DFT results

| formula | space group | functional | average electron effective mass [mₑ] |
|---|---|---|---|
| monoclinic B8N2AsP3Sb2 | C2, No. 5 | PBEsol | 0.29 |